Computed values

## α-cristobalite SiO2(101) with 4.9 single silanols per nm², band of the rock of CH3 bonded to C (mixed with the C-C stretch of CH3 bonded to C; 2 modes per cell) at the reacting site after the step O-H* + Ru(EtCp)(dmpd) → O-Ru(EtCp)* + Hdmpd (dmpd = 2,4-dimethylpentadienyl), 1.6 nm² cell
r2SCAN+rVV10 results
remark: such values missed their lab check in r2SCAN+rVV10; the product may have lower forms
harmonic wave number of the lowest-energy mode in the band: 1069 cm^-1
harmonic wavenumber of the highest mode in the band: 1093 cm^-1

## β-Si3N4(0001) with 6.0 NH2 and 6.0 NH per nm², band of the antisymmetric Si-N stretch of NH bonded to two Si (2 modes per cell) at the reacting site before the step N-H* + HfBr4 → N-HfBr3* + HBr, 1.5 nm² cell
r2SCAN+rVV10 results
remark: such values missed their lab check in r2SCAN+rVV10; less sure, as it couples to atoms that were held
harmonic wave number of the lowest-energy mode in the band: 946 cm^-1
harmonic wavenumber of the highest mode in the band: 953 cm^-1